Computed values

With HSEsol, we obtain for the (110) tetragonal Nb3W4Mo surface (P4mm) (9.0 Å slab) a computed band gap of 0.00 eV.